Simulation summary

Crystal & Symmetry & Functional & Result \\
\hline
trigonal Ag1 La1 O2 & P3m1 & r²SCAN & crystallographic density D_x 6.64 g/cm^3; cohesive energy of the solid 5.36 eV/atom \\
tetragonal Al2 Au2 In1 & I4/mmm & r²SCAN & atomic volume 19.5 A^3/atom \\
monoclinic Ba2 O6 Pa1 Tl1 & C2/m & r²SCAN & crystallographic density D_x 8.04 g/cm^3; cohesive energy of the solid 5.83 eV/atom \\
monoclinic Cs2 Li6 S3 Se1 & Cm & r²SCAN+rVV10 & calculated band gap 3.64 eV \\